Computed values

## V₃HfSiC₂ in No. 63
MACE-MPA-0 (machine-learned potential) results
remark: without LO-TO splitting
highest zone-center phonon frequency: 558 cm-1

## Ir₄FeBa₂Ge₃ in No. 115
PET-OMat-S (machine-learned potential) results
remark: without LO-TO splitting
highest zone-center phonon frequency: 214 cm-1